Computed values

| Crystal | Symmetry | Case | observed | Theory | Remark | Result |
|---|---|---|---|---|---|---|
| fluorite-type CoSi₂ | - | under biaxial strain of -2% in the (001) plane | - | PW91 | - | lowest optical phonon frequency at Γ (imaginary shown as negative) 315.0 1/cm |
| trigonal Nb₂GeC | P3m1 | - | - | LDA | - | lowest optical phonon frequency at Γ (imaginary shown as negative) 35.78 1/cm |
| hexagonal ZrRh₃B₂ | P6/mmm | - | - | SevenNet-l3i5 (machine-learned potential) | - | lowest optical phonon frequency at Γ (imaginary shown as negative) 59.79 1/cm |
| elpasolite Cs₂LiYCl₆ | Fm3̄m | under uniaxial strain of +1% in the [110] direction | unstrained Cs2LiYCl6 (Fm-3m): refractive index 1.81 (at 305 nm) | PBEsol | - | lowest optical phonon frequency at Γ (imaginary shown as negative) 38.48 1/cm; ε_∞ (isotropic average) 3.058; directionally averaged long-wavelength refractive index 1.749 |
| antifluorite Li₂Se | Fm3̄m | - | - | r2SCAN+D3(BJ) | - | lowest optical phonon frequency at Γ (imaginary shown as negative) 295.9 1/cm |
| trigonal Ta₃Si₃CGe₅ | P3m1 | - | - | PET-OMat-S (machine-learned potential) | - | lowest optical phonon frequency at Γ (imaginary shown as negative) 29.54 1/cm |
| tetragonal Cu₄CoPtNi₂ | P4mm | - | - | EAM (force field) | doubtful: it relaxed to a cell whose proportions differ from the given one's by over 8% | lowest optical phonon frequency at Γ (imaginary shown as negative) 76.07 1/cm |
| rhombohedral TlYS₂ | R3̄m | - | - | r2SCAN | - | lowest optical phonon frequency at Γ (imaginary shown as negative) 47.23 1/cm |
| tetragonal CaTiO₃ | P4mm | - | CaTiO3 (Pnma): electronic permittivity 6 (300 K); CaTiO3 (perovskite, Pnma): refractive index 2.38 (at 589 nm, mean index) | PBEsol | - | lowest optical phonon frequency at Γ (imaginary shown as negative) 134.7 1/cm; ε_∞ (isotropic average) 5.542; directionally averaged long-wavelength refractive index 2.354 |
| monoclinic MgZn₃O₄ | Cm | under biaxial strain of +1.2% in the (100) plane | - | MACE-MPA-0 (machine-learned potential) | - | lowest optical phonon frequency at Γ (imaginary shown as negative) 99.99 1/cm |
| InAl3N2P2 | Pm | - | - | PET-OMat-S (machine-learned potential) | - | lowest optical phonon frequency at Γ (imaginary shown as negative) 86.27 1/cm |
| trigonal Mg₃Sn₃S₅Se | P3m1 | - | - | PET-OMAD-S (machine-learned potential) | - | lowest optical phonon frequency at Γ (imaginary shown as negative) 42.11 1/cm |